Calculated properties

ordered AlAs₀.₆Sb₀.₄ (space group Cm), (010) surface plane, 6.2 Å thin film by MS0 (remark: doubtful: it includes the strain energy of another functional's geometry) => surface energy σ 0.81 J/m2
BaAuO2 (space group R-3m), (11-20) surface, 8.4 Å film by BEEF-vdW => electron work function 4.71 eV